## non-crystalline TiO2 with 4.1 surface OH groups per square nanometer, reaction O-H* + Ru(EtCp)2 → O-Ru(EtCp)* + EtCpH (Ru(EtCp)2 = bis(ethylcyclopentadienyl)ruthenium), 1.46 nm² of surface per supercell
r²SCAN+rVV10 results
remark: one patch of a glass that a learned potential made
length of the new Ru-O bond in the product: 2.05 Å